Calculated properties

gas-phase dissociation Ta(NEt)Br3⁺ → Ta(NEt)Br2 + Br⁺ / ωB97M-V//ωB97X-D3(BJ) (remark: not checked against measurements) / D(0 K) 6.74 eV
gas-phase dissociation MoCpCl(CO)⁺ → MoCp(CO)⁺ + Cl / ωB97M-V//ωB97X-D3(BJ) (remark: not checked against measurements; a ground state's spin is unsure) / D(0 K) 3.99 eV
gas-phase dissociation GaPhCl2⁻ → GaPhCl⁻ + Cl / ωB97M-V//ωB97X-D3(BJ) (remark: not checked against measurements) / D(0 K) 3.47 eV
gas-phase dissociation AlHEt2⁻ → AlEt2 + H⁻ / ωB97M-V//ωB97X-D3(BJ) (remark: not checked against measurements; the ion is at best metastable) / D(0 K) 2.90 eV
the gas-phase dissociation AlMe3⁻ → AlMe2 + CH3⁻ / ωB97M-V//ωB97X-D3(BJ) (remark: not checked against measurements; the ion is at best metastable) / D(0 K) 3.39 eV
the gas-phase dissociation SiH3(NMe2)⁺ → SiH2(NMe2)⁺ + H / ωB97M-V//ωB97X-D3(BJ) (remark: not checked against measurements) / D(0 K) 1.92 eV
dissociation of ZrF$_{4}$⁻ into ZrF$_{3}$ and F⁻ in the gas phase / ωB97M-V//ωB97X-D3(BJ) (remark: not checked against measurements) / D(0 K) 3.93 eV
gas-phase dissociation Mo(EtCp)(CO)⁻ → Mo(EtCp)⁻ + CO / ωB97M-V//ωB97X-D3(BJ) (remark: not checked against measurements; a ground state's spin is unsure) / D(0 K) 1.86 eV
gas-phase dissociation RuCpH⁺ → RuH⁺ + Cp / ωB97M-V//ωB97X-D3(BJ) (remark: not checked against measurements; a ground state's spin is unsure) / D(0 K) 4.87 eV
Mo(PF$_{3}$)⁻ + PF$_{3}$ dissociation channel of gas-phase Mo(PF$_{3}$)$_{2}$⁻ / ωB97M-V//ωB97X-D3(BJ) (remark: not checked against measurements; a ground state's spin is unsure; spin-contaminated) / D(0 K) 2.11 eV
gas-phase dissociation IrCp(C2H4)2⁺ → Ir(C2H4)2⁺ + Cp / ωB97M-V//ωB97X-D3(BJ) (remark: not checked against measurements; a ground state's spin is unsure) / D(0 K) 4.34 eV
gas-phase dissociation Cu(O2CH)2⁻ (rearranged) → Cu(O2CH) + O2CH⁻ / ωB97M-V//ωB97X-D3(BJ) (remark: not checked against measurements; the double hybrid and the other functionals disagree) / D(0 K) 2.90 eV
gas-phase dissociation Si(OMe)3(OPh)⁺ → Si(OMe)2(OPh) + OCH3⁺ (rearranged) / ωB97M-V//ωB97X-D3(BJ) (remark: not checked against measurements) / D(0 K) 4.66 eV
dissociation of TiFCl$_{2}$⁻ into TiFCl and Cl⁻ in the gas phase / ωB97M-V//ωB97X-D3(BJ) (remark: not checked against measurements) / D(0 K) 2.86 eV
MoF$_{2}$⁻ + OH dissociation channel of gas-phase MoF$_{2}$(OH)⁻ / ωB97M-V//ωB97X-D3(BJ) (remark: not checked against measurements; a ground state's spin is unsure) / D(0 K) 4.11 eV
gas-phase dissociation Cr(acac)3⁺ → Cr(acac)2 + acac⁺ (rearranged), acac: acetylacetonato / ωB97M-V//ωB97X-D3(BJ) (remark: not checked against measurements; a ground state's spin is unsure; spin-contaminated) / D(0 K) 4.03 eV